sublimation 1/2 Zn2(C9H18NO)2(Et)2(s) → ZnC11H23NO(g) (C9H18NO has SMILES CC1(C)CCCC(C)(C)N1[O-]), molecular crystal, space group C2/c, 2 formula units per primitive cell by r²SCAN-D4//rev-vdW-DF2 (remark: the same calculation in rev-vdW-DF2 missed its lab check on differences between like compounds) -> magnitude of the static lattice energy (vibrations neglected) 125.5 kJ/mol, enthalpy of sublimation at 298 K, estimated as the static sublimation energy minus 2RT 120.6 kJ/mol